DFT results

Within RPBE, the (112) surface of AcPtInSn2 (P4mm) is found to have an adsorption energy of CH3 by RPBE of 0.82 eV, an adsorption energy of C by RPBE of 3.52 eV and an adsorption energy of C less that of CH3 by RPBE of 2.70 eV.
Within RPBE, the (100) surface of NdRh4Ga4 (P4/nmm) is found to have an adsorption energy of CH3 by RPBE of 0.56 eV.
Within RPBE, the (131) surface of SmNiGa2 (Cmmm) is found to have an adsorption energy of CH3 by RPBE of 0.63 eV, an adsorption energy of C by RPBE of 2.50 eV and an adsorption energy of C less that of CH3 by RPBE of 1.87 eV.
Within RPBE, the (0001) face of Rh₃CuTe₆ (R3̄, no. 148) is found to have an adsorption energy of CH3 by RPBE of 0.77 eV.
Within RPBE, the (131) face of CoLuGe₃ (Cmmm, no. 65) is found to have an adsorption energy of CH3 by RPBE of 0.63 eV.
Within RPBE, the (101) surface of theta-CuGa2 (P4/mmm) (remark: relaxed again to a volume 9% larger than its try's) is found to have an adsorption energy of CH3 by RPBE of 0.75 eV.
The (001) face of Pd₄Eu₂As₃ (I4̄m2, no. 119) was studied in RPBE, where its adsorption energy of CH3 by RPBE equals 0.94 eV, its adsorption energy of C by RPBE equals 3.77 eV and its adsorption energy of C less that of CH3 by RPBE equals 2.83 eV.
The (101̄0) face of Sn₂GaPt₂ (P6₃/mmc, no. 194) was studied in RPBE, where its adsorption energy of CH3 by RPBE equals 0.87 eV.